At the PBEsol level, Bi$_{3}$TaLi$_{12}$O$_{16}$ (#160) shows a mixing enthalpy with respect to I$\bar{4}$3m Li$_{3}$BiO$_{4}$ and I$\bar{4}$3m Li$_{3}$TaO$_{4}$ of 0.333 meV/atom.

At the r2SCAN level, BiTaLi$_{6}$O$_{8}$ (#42) shows a mixing enthalpy with respect to I$\bar{4}$3m Li$_{3}$BiO$_{4}$ and I$\bar{4}$3m Li$_{3}$TaO$_{4}$ of 0.617 meV/atom.